Computed values

| crystal | system | functional | ¹⁴N isotropic hyperfine coupling constant [MHz] | axial part b of the ¹⁴N hyperfine interaction (A∥ = a_iso + 2b) [MHz] | ¹⁴N NQCC [MHz] | ∫(ρ↑ − ρ↓) dV over the atom's Voronoi cell [electrons] |
|---|---|---|---|---|---|---|
| wurtzite aluminium nitride | (Zn_Al–C_N) defect complex, charge -1, spin 1/2, about C3v symmetry, nucleus: N with 3 Al at 1.85 to 1.86 Å and 1 Zn at 2.00 Å, 3.3 Å from the atom with the most spin, mean of 3 alike | PBEsol on HSE06 geometries | 3.79 | 2.58 | 0.71 | 0.050 |